Formula & Space group & Theory & Result \\
\hline
Co$_2$GeLi & No. 225 & r2SCAN & spin polarisation of the current, negative for the minority spin 0.0 %; lowest plasma frequency of any direction 5.37 eV; highest plasma frequency of any direction 5.37 eV; resistivity times mean free path 9.6 10⁻¹⁶ Ω m²; resistivity times mean free path, along the best axis 9.6 10⁻¹⁶ Ω m²; resistivity times mean free path, along the worst axis 9.6 10⁻¹⁶ Ω m² \\
ThRuBN & P4/nmm & r2SCAN & volume 13.7 Å³/atom \\
D03 Mg$_3$Tb & - & PBEsol, Reuss's bound at 300 K & Reuss bulk modulus at 300 K by PBEsol 39.9 GPa \\
ISb$_2$Se & No. 164 & rev-vdW-DF2 & volume 33.1 Å³/atom \\
NaLaGe & Pnma & r2SCAN & volume 27.2 Å³/atom \\
Cu$_2$MgY$_2$ & No. 127 & r2SCAN & formation energy -0.23 eV/atom \\
Ca2PdSiI & R3m & r2SCAN & volume 26.4 Å³/atom \\
Cu$_2$Hf & No. 139 & r2SCAN & formation energy -0.12 eV/atom \\
BiGaPt$_2$Zr$_2$ & No. 115 & r2SCAN & bulk modulus 139 GPa \\
ClO$_8$Pb$_2$Se$_2$V & No. 4 & r2SCAN & largest coupling of a longitudinal thickness vibration 11.0 %; largest longitudinal piezoelectric strain coefficient 18.1 pC/N; largest longitudinal piezoelectric stress coefficient 1.96 C/m²; largest transverse coefficient e31,f of a clamped film 0.61 C/m²; largest longitudinal piezoelectric voltage coefficient 54.9 mV m/N; largest harvesting figure e31,f²/ε 2.2 GPa \\
Br$_2$La$_2$P & No. 164 & r²SCAN+rVV10 & magnetic moment 0.00 μB/atom \\
perovskite GeO$_3$Sr & - & r²SCAN, of the electrons alone, at long wavelengths & refractive index 2.069; birefringence 0.000 \\
CoP$_2$W & No. 194 & anisotropic Eliashberg theory in PBEsol & superconducting temperature by anisotropic Eliashberg theory 0.9 K \\
AgBiF$_8$Pb & No. 82 & r²SCAN, static, by perturbation theory & powder-averaged static d 44.62 pm/V; largest static d for like polarisations 60.97 pm/V \\
Li$_2$S$_3$Ti & No. 15 & r²SCAN, of the electrons alone, at long wavelengths & refractive index 3.260; birefringence 0.564 \\
KNbO$_6$W & No. 160 & HSE06 & calculated band gap 3.40 eV \\
Sr2Mg2AgP3 & P63/mmc & r²SCAN, averaged at 300 K & mean hole mass 0.366 mₑ \\
BH$_4$Li & No. 9 & the Bethe-Salpeter equation for an X-ray absorption spectrum (on r²SCAN's bands) & cross-section at the first peak of the Li K edge by the Bethe-Salpeter equation 12.46 Mb \\
Ag$_3$Li & No. 139 & r2SCAN & magnetic moment 0.00 μB/atom \\
NaO$_3$Tc & No. 221 & PBEsol & magnetic moment 0.00 μB/atom \\
B$_2$BiS$_6$Sc & No. 148 & r²SCAN+rVV10 & density 3.74 g/cm³; energy above competing phases 68 meV/atom; cohesive energy 4.62 eV/atom \\
Ba$_2$FN & No. 166 & r²SCAN+rVV10 & volume 22.5 Å³/atom \\
barite-type BeF$_4$Sr & - & r2SCAN & magnetic moment 0.00 μB/atom \\
Ni3ZnGaSn & P-6m2 & PBEsol & resistivity at 300 K 6.9 μΩ cm \\